crystal  symmetry  theory  result
Y2TaC2  C2/c  r2SCAN meta-GGA  elastic constant (C46) 3.4 GPa
Cr₂O₅  No. 2  r2SCAN+U+rVV10  electron mass within layers 6.6 m_e; electron density of states mass 4.7 m_e; effective density of conduction states at 300 K 2.6e+20 per cm³; distance to the next conduction band of its spin 0.07 eV; hole mass 6.7 m_e; hole mass within layers 5.3 m_e
triclinic H3BO3  P-1  r2SCAN+rVV10  hole mass (at 17° from [111]) 7.3 m_e; hole mass (at 10° from [1−10]) 11 m_e; hole mass (at 13° from [10−1]) 13 m_e
ScGaAl₂O₆  No. 15  HSE06 hybrid DFT  calculated least direct gap 5.79 eV; calculated band gap with spin-orbit coupling 5.64 eV
PbC2O4  P-1  r2SCAN+rVV10  mean Bader charge (Pb) 1.52 e; mean Bader charge (C) 1.75 e; mean Bader charge (O) -1.25 e
Lu₂Mo₄O₁₅  No. 14  r2SCAN meta-GGA  field gradient Vzz (Lu) 8.72 ×10²¹ V/m²; field gradient's asymmetry (Lu) 0.55; quadrupole coupling size (Lu) 736 MHz; highest NQR line (Lu) 153 MHz
Y2Ru2Si2C  C2/m  r2SCAN meta-GGA  volume 16.8 Å³/atom
Sc₃PtCu₂In₃  No. 189  r2SCAN meta-GGA  reflectance (450 nm) 41 %; reflectance (550 nm) 58 %; reflectance (633 nm) 60 %; reflectance (650 nm) 59 %